| Compound | Space group | System | Functional | Remark | Result |
|---|---|---|---|---|---|
| Sc4ZrAg | P4/mmm | +2.4% biaxial strain in the (001) plane | hybrid DFT (HSE06) | - | DOS within ~0.2 eV of EF 0.857 states/eV per atom; strain energy Es 9.667 meV atom⁻¹; average in-plane stress (tensile positive) 2.523 GPa |
| trigonal GST225 | - | +4.5% shear strain between [1-100] and [0001] | rev-vdW-DF2 | doubtful: the k-mesh, or the interpolation on it, may be too coarse | DOS within ~0.2 eV of EF 0.125 states/eV per atom |
| tetragonal TiNb4C4 | No. 87 | -1% uniaxial strain along [110] | DFT-PBEsol | - | DOS within ~0.2 eV of EF 0.482 states/eV per atom; strain energy Es 1.541 meV atom⁻¹; uniaxial stress (+ tensile, − compressive) -4.161 GPa |
| cubic HgSnBi2 | No. 225 | at 3 GPa | revTPSS | doubtful | DOS within ~0.2 eV of EF 0.637 states/eV per atom; mean magnitude of the group velocity on the Fermi surface 8.529 10⁵ m/s |
| trigonal Sn2ZrS3Te3 | No. 156 | +1.6% uniaxial strain along [11-20], other dimensions held | rev-vdW-DF2 | - | DOS within ~0.2 eV of EF 0.321 states/eV per atom; strain energy Es 1.308 meV atom⁻¹; uniaxial stress (+ tensile, − compressive) 1.123 GPa |
| monoclinic TaWMoS6 | No. 8 | - | BEEF-vdW | doubtful: the average over energy may be far from the value at the Fermi level itself, and can even change the other way | DOS within ~0.2 eV of EF 0.312 states/eV per atom |
| orthorhombic PdNi3B2 | No. 42 | +2% uniaxial strain along [100] | DFT-PBEsol | - | DOS within ~0.2 eV of EF 0.554 states/eV per atom; strain energy Es 2.715 meV atom⁻¹; uniaxial stress (+ tensile, − compressive) 4.899 GPa |
| trigonal Ni3AgCu2 | No. 156 | - | mBEEF | - | DOS within ~0.2 eV of EF 0.573 states/eV per atom; degree of spin polarisation around EF -46.62 %; largest local magnetic moment (spin contribution) 0.908 μ_B |
| trigonal NbW2S3Se3 | No. 156 | - | DFT (LDA) | - | DOS within ~0.2 eV of EF 0.311 states/eV per atom |
| Co3CuAl4 | Pmmm | - | DFT-PBEsol | - | DOS within ~0.2 eV of EF 0.547 states/eV per atom; degree of spin polarisation around EF -2.81 %; largest local magnetic moment (spin contribution) 0.199 μ_B |
| orthorhombic In2BSbAs2 | No. 44 | +0.5% uniaxial strain along [100] | DFT-PBEsol | - | DOS within ~0.2 eV of EF 0.151 states/eV per atom; strain energy Es 0.075 meV atom⁻¹; uniaxial stress (+ tensile, − compressive) 0.326 GPa |
| tetragonal TaVN | No. 129 | - | r2SCAN+rVV10 | - | DOS within ~0.2 eV of EF 0.459 states/eV per atom |
| V2Ir3Hg | P4/mmm | - | LDA (VWN) | - | DOS within ~0.2 eV of EF 0.951 states/eV per atom |
| rhombohedral PtZnPb2O6 | No. 146 | on the lattice of PtNiPb2O6 | DFT-PBEsol | - | DOS within ~0.2 eV of EF 0.431 states/eV per atom |
| monoclinic ZrNi5 | No. 12 | - | DFT-PBEsol | - | DOS within ~0.2 eV of EF 1.026 states/eV per atom |
| CoSn4 | Ccce | - | hybrid DFT (HSE06) | - | DOS within ~0.2 eV of EF 0.256 states/eV per atom |
| tetragonal LaAu2ZnPb | No. 129 | - | mBEEF | - | DOS within ~0.2 eV of EF 0.299 states/eV per atom |
| orthorhombic Mo3CAs | No. 63 | - | DFT-PBEsol | - | DOS within ~0.2 eV of EF 0.718 states/eV per atom |
| tetragonal RuPb2 | No. 123 | - | SCAN | - | DOS within ~0.2 eV of EF 0.491 states/eV per atom; mean magnitude of the group velocity on the Fermi surface 4.642 10⁵ m/s |
| tetragonal Co3Pt | No. 139 | -4.5% uniaxial strain along [001] | DFT (r2SCAN) | - | DOS within ~0.2 eV of EF 0.888 states/eV per atom; degree of spin polarisation around EF -73.18 %; largest local magnetic moment (spin contribution) 1.997 μ_B |
| SrIrPd | Imma | on the lattice of SrIrNi | DFT (r2SCAN) | - | DOS within ~0.2 eV of EF 0.544 states/eV per atom; Voigt–Reuss–Hill shear modulus 68.10 GPa; Hill Young's modulus EH 182.2 GPa; Poisson's ratio νH in the Hill approximation 0.338; longitudinal sound speed in the polycrystalline material 4.813 km/s; transverse sound velocity vt of the polycrystalline aggregate 2.381 km/s |
| tetragonal Ta5Nb2 | No. 139 | -4.5% biaxial strain in the (001) plane | rSCAN | doubtful: the average over energy may be far from the value at the Fermi level itself, and can even change the other way | DOS within ~0.2 eV of EF 1.277 states/eV per atom |
| tetragonal cerium disilicide | No. 141 | - | HISS | - | DOS within ~0.2 eV of EF 0.845 states/eV per atom |
| hexagonal indium monoantimonide | No. 194 | on the lattice of InAs | DFT-PBEsol | - | DOS within ~0.2 eV of EF 0.366 states/eV per atom; mean magnitude of the group velocity on the Fermi surface 9.826 10⁵ m/s |
| trigonal dititanium carbide | No. 164 | - | DFT (r2SCAN) | - | DOS within ~0.2 eV of EF 0.708 states/eV per atom; mean magnitude of the group velocity on the Fermi surface 2.682 10⁵ m/s |
| hexagonal stannous telluride | No. 194 | - | r2SCAN+rVV10 | - | DOS within ~0.2 eV of EF 0.159 states/eV per atom; mean magnitude of the group velocity on the Fermi surface 6.322 10⁵ m/s |
| orthorhombic Au6CdBi | No. 25 | - | DFT (r2SCAN) | - | DOS within ~0.2 eV of EF 0.237 states/eV per atom |
| orthorhombic RuNiCu | No. 44 | - | DFT (LDA) | - | DOS within ~0.2 eV of EF 1.435 states/eV per atom; mean magnitude of the group velocity on the Fermi surface 2.138 10⁵ m/s |
| tetragonal Nb3MoRu2 | No. 123 | +1.5% uniaxial strain along [001] | revTPSS | doubtful: the k-mesh, or the interpolation on it, may be too coarse | DOS within ~0.2 eV of EF 0.786 states/eV per atom |
| rhombohedral Ru2AgCu4 | No. 160 | +2.25% biaxial strain in the (0001) plane, other dimensions held | DFT-PBEsol | - | DOS within ~0.2 eV of EF 0.893 states/eV per atom; strain energy Es 18.48 meV atom⁻¹; average in-plane stress (tensile positive) 9.813 GPa |
| cubic TaCo4Au | No. 216 | spins ferromagnetic | DFT (r2SCAN) | - | DOS within ~0.2 eV of EF 1.032 states/eV per atom; degree of spin polarisation around EF -65.87 %; largest local magnetic moment (spin contribution) 1.763 μ_B |
| hcp elemental tantalum | - | - | SCAN | - | DOS within ~0.2 eV of EF 1.204 states/eV per atom; mean magnitude of the group velocity on the Fermi surface 5.201 10⁵ m/s |